Simulation summary

Al₂CuNi in P6̄m2, hexagonal by rSCAN (remark: doubtful) -> Fermi velocity averaged over the Fermi surface 5.987 10⁵ m/s
ZrNbN2 in P3m1 by WC -> V/N 14.0 Å³ per atom